Computed values

r²SCAN predicts that Ca substituting for Ag (site 1 of 2) in Rb2Ag2GeS4 (space group C2/c) (1 in 8) has a substitution energy E_sub of -1.93 eV.
r²SCAN gives the strontium zinc fluoride SrZnF4 (space group C2/c, no. 15) a calculated widest band gap in the vicinity of the Fermi level of 5.874 eV and a calculated electronic gap between occupied and empty levels of 5.874 eV.
r²SCAN predicts that the (100) surface of Pt6Ni2Al (space group C2/m) (8.1 Å film) has an average nearest-neighbor distance of 2.562 Å, a vertical distance between the film's topmost and bottommost nuclei of 6.696 Å and a separation of the closest pair of atoms of 2.485 Å.
optB88-vdW gives the (110) surface plane of Zr-Pd-In compound ZrPd5In4 (space group P4/mmm, no. 123) (thickness t = 9.4 Å) (remark: doubtful) a density of electronic states g(E) within roughly 0.2 eV on either side of the Fermi level of 0.464 states/eV per atom.
rMS-RPBEl predicts that V_Pt^× in Pt-Au compound PtAu2 (space group P-3m1, no. 164) (27-atom simulation cell) has a density of electronic states g(E) within roughly 0.4 eV on either side of the Fermi level of 0.518 states/eV per atom.
optB88-vdW predicts that V_In^× in hafnium indium telluride Hf4InTe8 (space group R-3m, no. 166) (52-atom simulation cell) has a density of electronic states g(E) within roughly 0.4 eV on either side of the Fermi level of 0.324 states/eV per atom.
LDA gives Hf substituting for V in Ba3V2O8 (space group R-3m) (1 in 4) (remark: doubtful: it includes the strain energy of another functional's geometry) a substitution energy E_sub of 1.90 eV.
HISS predicts that the (110) Ca2Ge3O8 surface (space group C2/m, no. 12) (thickness t = 15.4 Å) has an EA of 2.74 eV.
r²SCAN gives V_S^× (site 3 of 8) in magnesium cadmium zinc sulfide MgCd4Zn3S8 (space group Pm, no. 6) (32-atom simulation cell) a calculated widest band gap in the vicinity of the Fermi level of 1.785 eV and a calculated electronic gap between occupied and empty levels of 1.785 eV.
HSE06 gives Bi_Si (site 1 of 2) in kyanite (Al2SiO5) (1 out of 4) a calculated widest band gap in the vicinity of the Fermi level of 3.371 eV, a calculated electronic gap between occupied and empty levels of 1.341 eV, a M_tot per cell of 1 μB and a maximum spin magnetic moment on a single atom of 0.254 μB. In the lab, undoped Al2SiO5 (kyanite, P-1) shows a band gap of 9.4 eV (300 K, normal-incidence specular reflectance).
r²SCAN predicts that Ir_Rh in Sc-Rh-In compound Sc3Rh2In3 (space group P-62m, no. 189) (1 out of 6) has a density of electronic states g(E) within roughly 0.4 eV on either side of the Fermi level of 0.573 states/eV per atom.
r2SCAN+rVV10 predicts that Ni_Co^× in rubidium cobalt nickel sulfide Rb2Co2NiS4 (space group Fmmm, no. 69) (36-atom supercell, elemental reference states) has an E_form of -0.20 eV.
MACE-MPA-0 (machine-learned potential) gives the barium thorium antimonide BaThSb2 (space group R-3m, no. 166) a bulk modulus B0 of 46 GPa.
PBEsol0 predicts that CaLaAlS4 (space group P21/m) has a calculated Eg of 3.17 eV.
r²SCAN predicts that the (11-20) surface plane of potassium copper cobalt hydride K2CuCoH6 (space group P-3m1, no. 164) (thickness t = 8.3 Å) has an EA of 2.24 eV.
r²SCAN gives Pb_Ta (11-fold site) in pentatantalum trisilicide (space group Fmmm, no. 69) (1 out of 20) a substitution energy E_sub of 4.83 eV.
r2SCAN+SOC gives Ti6NbBi (space group Amm2) a density of electronic states g(E) within roughly 0.4 eV on either side of the Fermi level of 1.125 states/eV per atom.
LDA predicts that the (110) surface plane of Ru-Rh-Al compound RuRhAl2 (space group Fm-3m, no. 225) (thickness t = 6.3 Å) has an electron work function of 4.99 eV.
r²SCAN predicts that the Ti-Cd-Cu compound Ti4CdCu (space group Pmmn, no. 59) has a cell volume per atom of 16.7 Å³ per atom.
BEEF-vdW gives a neutral Ba vacancy (site 2 of 2) in KBa2TlI6 (space group R3) (30-atom cell, from the pure elements) (remark: doubtful: it includes the strain energy of another functional's geometry) an E_form of 6.51 eV.
SevenNet-0 (machine-learned potential) predicts that a neutral Li interstitial in BaLaNO (space group R3m) (28-atom cell, from the pure elements) has an E_form of 0.96 eV.
rVV10 gives Mo2SSe2Te (space group Cm, no. 8) a cell volume per atom of 22.1 Å³ per atom.
PBEsol gives Nb_V in V2Ti2GeSi (space group P4mm, no. 99) (1 out of 8) a substitution energy E_sub of 0.33 eV.
PBEsol predicts that a (100) film of Ni2InSn2 (about 9 Å thick ({100} on the underlying tetragonal axes), with Sb for the outermost Sn) has an electron work function of 4.42 eV.
rVV10 gives Hf_Ga (site 2 of 2) in gamma-gallium selenide (space group R3m, no. 160) (1 out of 14) (remark: doubtful: this method may have relaxed the cell to another structure than the given one) a M_tot per cell of 0.330 μB and a maximum spin magnetic moment on a single atom of 0.085 μB.
rev-vdW-DF2 gives a 2D slab of Ge2SeTe (space group Pmc2_1, no. 26) (layer count 1) a VBM depth below vacuum of 4.51 eV.
HSE06 predicts that I_Te (site 3 of 5) in Sn2Pb4STe5 (space group P3m1, no. 156) (1 out of 20) has a calculated widest band gap in the vicinity of the Fermi level of 0.847 eV and a calculated electronic gap between occupied and empty levels of 0.000 eV.
HSE06 predicts that HgCd4S3Te2 (space group Cm, no. 8) has a calculated Eg of 0.97 eV.
LDA predicts that the (010) surface of PbTiO3 (space group C2/m) (5.7 Å film) has a VBM depth below vacuum of 5.62 eV. Experimentally, PbTiO3 (P4mm) has an ionisation energy of 6.9 eV (valence band maximum relative to vacuum).
PBEsol gives Bi substituting for Ge (site 2 of 3) in CaGeO3 wollastonite (space group P-1) (1 in 6) a M_tot per cell of 1 μB and a maximum spin magnetic moment on a single atom of 0.343 μB.
PET-OMAD-S (machine-learned potential) gives the (100) surface plane of hafnium copper germanide HfCuGe2 (space group P4/nmm, no. 129) (thickness t = 3.8 Å) a specific surface energy of 1.51 J m-2.
LDA predicts that the Ta-Cu-Al compound TaCuAl2 (space group P4/mmm, no. 123) has a density of electronic states g(E) within roughly 0.4 eV on either side of the Fermi level of 0.270 states/eV per atom.